Simulation summary

Formula & System & Theory & Remark & Zinc-67 quadrupolar coupling C_Q [MHz] & Electric field gradient asymmetry parameter \\
\hline
a-InGaZnO$_{4}$ model prepared by cooling at 270 K/ps & Zn atom (bonded to 4 O; 3.92 Å from the defect) at an O vacancy (charge 0; the missing O was bonded to 2 In and 1 Ga; nearest metals Ga at 1.1 Å, In at 2.0 Å, In at 3.0 Å, Zn at 3.2 Å and In at 3.6 Å) & DFT-r2SCAN & such values missed their lab check; a learned potential made the glass; includes a lasting rearrangement of the glass & -13.0 & 0.68 \\